Computed values

compound & symmetry & functional & remark & result \\
\hline
trigonal Zn2LaAs2 & #164 & SevenNet-l3i5 (machine-learned potential) & - & arithmetic mean of the Voigt and Reuss shear moduli 24.54 GPa; E_Hill 65.47 GPa; elastic stiffness coefficient c11 103.0 GPa; elastic stiffness coefficient c12 44.91 GPa; elastic stiffness coefficient c13 49.47 GPa; elastic stiffness coefficient c33 97.82 GPa \\
zircon-type ScVO4 & I41/amd & DFT-r2SCAN & - & arithmetic mean of the Voigt and Reuss shear moduli 52.00 GPa; E_Hill 141.1 GPa; elastic stiffness coefficient c11 279.1 GPa; elastic stiffness coefficient c12 83.74 GPa; elastic stiffness coefficient c13 109.7 GPa; elastic stiffness coefficient c33 316.5 GPa \\
monoclinic NaLiCd2I6 & #8 & PET-MAD-S 1.6 (machine-learned potential) & - & arithmetic mean of the Voigt and Reuss shear moduli 6.35 GPa; E_Hill 16.55 GPa; VRH Poisson's ratio 0.303; polycrystalline longitudinal sound velocity 2.245 km/s; isotropic aggregate V_S 1.194 km/s; Debye temperature from elastic wave velocities 118.3 K \\
Cu2CrInO4 & C2/m & PET-OMat-S (machine-learned potential) & not the ground state & arithmetic mean of the Voigt and Reuss shear moduli 35.85 GPa; E_Hill 98.71 GPa; highest Gamma-point phonon wavenumber of the calculated cell 691.9 cm^-1; VRH Poisson's ratio 0.377; polycrystalline longitudinal sound velocity 5.596 km/s; isotropic aggregate V_S 2.490 km/s \\
LuAgOSe & P4/nmm & DFT-PBEsol & - & arithmetic mean of the Voigt and Reuss shear moduli 38.76 GPa; E_Hill 101.7 GPa; elastic stiffness coefficient c11 166.3 GPa; elastic stiffness coefficient c12 79.39 GPa; elastic stiffness coefficient c13 55.57 GPa \\
trigonal CaAl2Ge2O8 & #147 & SevenNet-l3i5 (machine-learned potential) & - & arithmetic mean of the Voigt and Reuss shear moduli 37.91 GPa; E_Hill 99.30 GPa; elastic stiffness coefficient c11 161.8 GPa; elastic stiffness coefficient c12 74.96 GPa; elastic stiffness coefficient c13 45.21 GPa; elastic stiffness coefficient c33 136.6 GPa \\
cubic Ca2AuP & #225 & DFT (LDA) & - & arithmetic mean of the Voigt and Reuss shear moduli 38.22 GPa; E_Hill 96.54 GPa; elastic stiffness coefficient c11 140.7 GPa; elastic stiffness coefficient c12 31.53 GPa; elastic stiffness coefficient c44 30.00 GPa \\
LaRhBiO6 & P312 & MACE-MPA-0 (machine-learned potential) & - & arithmetic mean of the Voigt and Reuss shear moduli 37.73 GPa; E_Hill 102.0 GPa; elastic stiffness coefficient c11 185.0 GPa; elastic stiffness coefficient c12 109.4 GPa; elastic stiffness coefficient c13 87.09 GPa; elastic stiffness coefficient c33 129.8 GPa \\